1. Ru1 Zn2 Zr3 [P-3m1]: DFT (r2SCAN) Zr 4d partial density of states at the Fermi level per eV per Zr atom 0.54, Ru 4d partial density of states at the Fermi level per eV per Ru atom 0.17, Zn 3d partial density of states at the Fermi level per eV per Zn atom 0.009
2. Eu3Os2O10 [C2/m]: DFT (r2SCAN) Eu 5d partial density of states at the Fermi level per eV per Eu atom 0.065, Eu 4f partial density of states at the Fermi level per eV per Eu atom 2.98, Os 5d partial density of states at the Fermi level per eV per Os atom 0.46, O 2p partial density of states at the Fermi level per eV per O atom 0.12
3. Ba1 Cu2 Sb2 [C2/m]: DFT (r2SCAN) Ba 5d partial density of states at the Fermi level per eV per Ba atom 0.19, Cu 3d partial density of states at the Fermi level per eV per Cu atom 0.079, Sb 5s partial density of states at the Fermi level per eV per Sb atom 0.028, Sb 5p partial density of states at the Fermi level per eV per Sb atom 0.37
4. Cu3Sn4O12 [Im-3]: DFT (r2SCAN) Cu 3d partial density of states at the Fermi level per eV per Cu atom 1.43, Sn 5s partial density of states at the Fermi level per eV per Sn atom 0.020, Sn 5p partial density of states at the Fermi level per eV per Sn atom 0.052, O 2p partial density of states at the Fermi level per eV per O atom 0.52
5. Ti5MnCo4 [P4/mmm]: DFT (r2SCAN) Ti 3d partial density of states at the Fermi level per eV per Ti atom 0.57, Mn 3d partial density of states at the Fermi level per eV per Mn atom 0.27, Co 3d partial density of states at the Fermi level per eV per Co atom 0.20
6. Ca5 Mg6 Y1 [Immm]: DFT (r2SCAN) Ca 3d partial density of states at the Fermi level per eV per Ca atom 0.72, Y 4d partial density of states at the Fermi level per eV per Y atom 1.75
7. Ba1 Ca2 Ir1 La1 [P4/mmm]: DFT (r2SCAN) Ba 5d partial density of states at the Fermi level per eV per Ba atom 1.36, Ca 3d partial density of states at the Fermi level per eV per Ca atom 0.36, La 5d partial density of states at the Fermi level per eV per La atom 0.90, La 4f partial density of states at the Fermi level per eV per La atom 0.073, Ir 5d partial density of states at the Fermi level per eV per Ir atom 0.18
8. As4 Ca2 Cu3 Pd1 [P-4m2]: DFT (r2SCAN) Ca 3d partial density of states at the Fermi level per eV per Ca atom 0.20, Pd 4d partial density of states at the Fermi level per eV per Pd atom 0.48, Cu 3d partial density of states at the Fermi level per eV per Cu atom 0.17, As 4s partial density of states at the Fermi level per eV per As atom 0.028, As 4p partial density of states at the Fermi level per eV per As atom 0.49
9. Ga5 Ru6 Sc1 [Cmmm]: DFT (r2SCAN) Sc 3d partial density of states at the Fermi level per eV per Sc atom 0.21, Ru 4d partial density of states at the Fermi level per eV per Ru atom 1.34, Ga 4s partial density of states at the Fermi level per eV per Ga atom 0.023, Ga 4p partial density of states at the Fermi level per eV per Ga atom 0.15
10. Al3 Cu3 Ni2 [P-62m]: DFT (r2SCAN) Ni 3d partial density of states at the Fermi level per eV per Ni atom 0.41, Cu 3d partial density of states at the Fermi level per eV per Cu atom 0.080, Al 3p partial density of states at the Fermi level per eV per Al atom 0.28
11. Ni8 Pd1 V2 [P-1]: DFT (r2SCAN) V 3d partial density of states at the Fermi level per eV per V atom 0.92, Ni 3d partial density of states at the Fermi level per eV per Ni atom 0.75, Pd 4d partial density of states at the Fermi level per eV per Pd atom 0.49
12. SrLa2Au3 [P4/mmm]: DFT (r2SCAN) Sr 4d partial density of states at the Fermi level per eV per Sr atom 0.55, La 5d partial density of states at the Fermi level per eV per La atom 0.98, La 4f partial density of states at the Fermi level per eV per La atom 0.14, Au 5d partial density of states at the Fermi level per eV per Au atom 0.095
13. Ge5 Rh3 Y2 [Ibam]: DFT (r2SCAN) Y 4d partial density of states at the Fermi level per eV per Y atom 0.50, Rh 4d partial density of states at the Fermi level per eV per Rh atom 0.57, Ge 4s partial density of states at the Fermi level per eV per Ge atom 0.044, Ge 4p partial density of states at the Fermi level per eV per Ge atom 0.29
14. Mg1 Pd4 Sc2 Zn1 [R-3m]: DFT (r2SCAN) Sc 3d partial density of states at the Fermi level per eV per Sc atom 0.83, Pd 4d partial density of states at the Fermi level per eV per Pd atom 0.19, Zn 3d partial density of states at the Fermi level per eV per Zn atom 0.007
15. Sr2Zn3Al4Ge [P-4m2]: DFT (r2SCAN) Sr 4d partial density of states at the Fermi level per eV per Sr atom 0.33, Zn 3d partial density of states at the Fermi level per eV per Zn atom 0.010, Al 3p partial density of states at the Fermi level per eV per Al atom 0.33, Ge 4s partial density of states at the Fermi level per eV per Ge atom 0.034, Ge 4p partial density of states at the Fermi level per eV per Ge atom 0.19
16. Cu2 In1 S3 [Fdd2]: DFT (r2SCAN) Cu 3d partial density of states at the Fermi level per eV per Cu atom 0.60, In 5s partial density of states at the Fermi level per eV per In atom 0.011, In 5p partial density of states at the Fermi level per eV per In atom 0.039, S 3p partial density of states at the Fermi level per eV per S atom 0.45
17. Al3 Au2 Hf1 Rh1 Zr2 [Amm2]: DFT (r2SCAN) Hf 5d partial density of states at the Fermi level per eV per Hf atom 0.69, Zr 4d partial density of states at the Fermi level per eV per Zr atom 0.73, Rh 4d partial density of states at the Fermi level per eV per Rh atom 0.27, Au 5d partial density of states at the Fermi level per eV per Au atom 0.11, Al 3p partial density of states at the Fermi level per eV per Al atom 0.25
18. Ba2 N1 Ni1 Sb1 [P4/mmm]: r2SCAN+rVV10 Ba 5d partial density of states at the Fermi level per eV per Ba atom 0.14, Ni 3d partial density of states at the Fermi level per eV per Ni atom 0.59, Sb 5s partial density of states at the Fermi level per eV per Sb atom 0.011, Sb 5p partial density of states at the Fermi level per eV per Sb atom 0.26, N 2p partial density of states at the Fermi level per eV per N atom 0.37
19. Ca3 Mg1 Pd3 [Cmcm]: DFT (r2SCAN) Ca 3d partial density of states at the Fermi level per eV per Ca atom 0.30, Pd 4d partial density of states at the Fermi level per eV per Pd atom 0.11
20. Bi1 Mg3 Pt1 [P2₁/m]: DFT (r2SCAN) Pt 5d partial density of states at the Fermi level per eV per Pt atom 0.14, Bi 6s partial density of states at the Fermi level per eV per Bi atom 0.025, Bi 6p partial density of states at the Fermi level per eV per Bi atom 0.24
21. Ni4 Pt1 [Imma]: DFT (r2SCAN) Ni 3d partial density of states at the Fermi level per eV per Ni atom 1.16, Pt 5d partial density of states at the Fermi level per eV per Pt atom 0.57
22. Ba2 Rh1 Sn4 Zn3 [P-4m2]: DFT (r2SCAN) Ba 5d partial density of states at the Fermi level per eV per Ba atom 0.57, Rh 4d partial density of states at the Fermi level per eV per Rh atom 1.06, Zn 3d partial density of states at the Fermi level per eV per Zn atom 0.012, Sn 5s partial density of states at the Fermi level per eV per Sn atom 0.073, Sn 5p partial density of states at the Fermi level per eV per Sn atom 0.54
23. Ni2 Pt1 Zr1 [P4/mmm]: DFT (r2SCAN) Zr 4d partial density of states at the Fermi level per eV per Zr atom 0.22, Ni 3d partial density of states at the Fermi level per eV per Ni atom 0.26, Pt 5d partial density of states at the Fermi level per eV per Pt atom 0.028
24. LaMgCu4 [F-43m]: DFT (r2SCAN) La 5d partial density of states at the Fermi level per eV per La atom 0.81, La 4f partial density of states at the Fermi level per eV per La atom 0.15, Cu 3d partial density of states at the Fermi level per eV per Cu atom 0.12